{"compound": "amorphous InGaZnO4 of low density (4.75 g/cm³)", "system": "In atom (with a share of the trapped electrons; neighbours O at 2.09, 2.15 and 2.18 Å; nearest metal Zn at 2.79 Å; 1.62 Å from the defect) at an O vacancy (charge 0; the missing O was bonded to 1 In, 1 Ga and 1 Zn; nearest metals In at 1.6 Å, Ga at 1.7 Å, Zn at 1.8 Å, In at 3.7 Å and Zn at 4.0 Å)", "method": "HSE06 on r2SCAN geometries", "remark": "such values missed their lab check, which had only other elements; a learned potential made the glass; the sign means little, as η is near 1", "¹¹⁵In quadrupolar coupling constant C_Q [MHz]": -377, "EFG tensor asymmetry": 0.96}
{"compound": "amorphous In-Ga-Zn oxide (In:Ga:Zn = 5:1:3)", "system": "In atom (bonded to 6 O at 2.17 to 2.34 Å), defect-free, quenched sample 4", "method": "r2SCAN with semicore states", "remark": "such values missed their lab check, which had only other elements; a learned potential made the glass", "¹¹⁵In quadrupolar coupling constant C_Q [MHz]": -114}
{"compound": "amorphous In-Ga oxide (In:Ga = 3:1)", "system": "In atom (bonded to 6 O; to 5 O without the defect; 2.66 Å from the defect) at interstitial H (charge +1; as a hydroxyl; nearest metals In at 2.5 Å, In at 2.7 Å, In at 2.7 Å, In at 2.9 Å and In at 3.2 Å)", "method": "LAK on r2SCAN geometries", "remark": "such values missed their lab check, which had only other elements; a learned potential made the glass", "¹¹⁵In quadrupolar coupling constant C_Q [MHz]": 186}
{"compound": "amorphous multicomponent oxide with In, Ga and Zn cations in a mole ratio of 3:1:2", "system": "In atom (bonded to 5 O; to 6 O without the defect; 2.25 Å from the defect) at an O vacancy (charge 0; the missing O was bonded to 4 In; nearest metals In at 1.7 Å, In at 2.1 Å, In at 2.2 Å, In at 2.4 Å and Ga at 3.4 Å)", "method": "r2SCAN", "remark": "such values missed their lab check, which had only other elements; a learned potential made the glass; includes a lasting rearrangement of the glass", "¹¹⁵In quadrupolar coupling constant C_Q [MHz]": -258, "EFG tensor asymmetry": 0.59}
{"compound": "amorphous multicomponent oxide with In, Ga and Zn cations in a mole ratio of 4:2:3", "system": "In atom (bonded to 5 O at 2.05 to 2.24 Å), pristine, quenched model 3", "method": "r2SCAN with semicore states", "remark": "such values missed their lab check, which had only other elements; a learned potential made the glass", "¹¹⁵In quadrupolar coupling constant C_Q [MHz]": 251}
{"compound": "amorphous multicomponent oxide with In, Ga and Zn cations in a mole ratio of 10:1:1", "system": "In atom (bonded to 5 O; 2.44 Å from the defect) at interstitial H (charge -1; as a hydroxyl; nearest metals In at 2.4 Å, In at 2.5 Å, In at 2.5 Å, In at 2.6 Å and In at 3.1 Å)", "method": "LAK on r2SCAN geometries", "remark": "such values missed their lab check, which had only other elements; a learned potential made the glass; it may ionize in a larger cell; metals trap two of the electrons, and in HSE06 such forms are almost never as stable as charge +1; includes a lasting rearrangement of the glass", "¹¹⁵In quadrupolar coupling constant C_Q [MHz]": 227}
{"compound": "amorphous In₂O₃", "system": "In atom (bonded to 5 O; 3.67 Å from the defect) at interstitial H (charge -1; as a hydroxyl; nearest metals In at 2.9 Å, In at 2.9 Å, In at 2.9 Å, In at 3.0 Å and In at 3.0 Å)", "method": "r2SCAN", "remark": "such values missed their lab check, which had only other elements; a learned potential made the glass; it may ionize in a larger cell; metals trap two of the electrons, and in HSE06 such forms are almost never as stable as charge +1; includes a lasting rearrangement of the glass", "¹¹⁵In quadrupolar coupling constant C_Q [MHz]": 120, "EFG tensor asymmetry": 0.25}
{"compound": "amorphous multicomponent oxide with In, Ga and Zn cations in a mole ratio of 4:1:1", "system": "In atom (bonded to 5 O; to 6 O without the defect; 2.55 Å from the defect) at an O vacancy holding one H (charge -1; as H on metal; the missing O was bonded to 3 In and 1 Zn; nearest metals Ga at 1.7 Å, In at 1.7 Å, In at 2.5 Å, In at 2.9 Å and Zn at 3.2 Å)", "method": "HSE06 on r2SCAN geometries", "remark": "such values missed their lab check, which had only other elements; a learned potential made the glass; metals trap two of the electrons, and in HSE06 such forms are almost never as stable as charge +1", "¹¹⁵In quadrupolar coupling constant C_Q [MHz]": 419}
{"compound": "amorphous multicomponent oxide with In, Ga and Zn cations in a mole ratio of 1:2:1", "system": "In atom (bonded to 5 O; to 6 O without the defect; 3.71 Å from the defect) at an O vacancy holding one H (charge +1; as H on metal; the missing O was bonded to 3 In and 1 Ga; nearest metals In at 1.9 Å, In at 2.5 Å, In at 2.6 Å, Ga at 2.7 Å and Zn at 3.0 Å)", "method": "r2SCAN", "remark": "such values missed their lab check, which had only other elements; a learned potential made the glass; includes a lasting rearrangement of the glass", "¹¹⁵In quadrupolar coupling constant C_Q [MHz]": -216, "EFG tensor asymmetry": 0.80}
{"compound": "amorphous multicomponent oxide with In, Ga and Zn cations in a mole ratio of 2:2:1", "system": "In atom (bonded to 6 O at 2.10 to 2.55 Å), pristine, quenched model 7", "method": "r2SCAN", "remark": "such values missed their lab check, which had only other elements; a learned potential made the glass; the sign means little, as η is near 1", "¹¹⁵In quadrupolar coupling constant C_Q [MHz]": -149, "EFG tensor asymmetry": 0.93}
{"compound": "amorphous In-Ga oxide (In:Ga = 1:1)", "system": "In atom (bonded to 5 O; to 6 O without the defect; 2.06 Å from the defect) at an O vacancy (charge +2; the missing O was bonded to 1 In and 2 Ga; nearest metals In at 2.1 Å, Ga at 2.2 Å, Ga at 2.3 Å, Ga at 2.7 Å and Ga at 3.2 Å)", "method": "r2SCAN", "remark": "such values missed their lab check, which had only other elements; a learned potential made the glass; includes a lasting rearrangement of the glass", "¹¹⁵In quadrupolar coupling constant C_Q [MHz]": 316, "EFG tensor asymmetry": 0.57}
{"compound": "amorphous In-Ga-Zn oxide (In:Ga:Zn = 2:1:1)", "system": "In atom (bonded to 5 O at 2.02 to 2.52 Å), defect-free, quenched sample 2", "method": "LAK on r2SCAN geometries", "remark": "such values missed their lab check, which had only other elements; a learned potential made the glass", "¹¹⁵In quadrupolar coupling constant C_Q [MHz]": -226}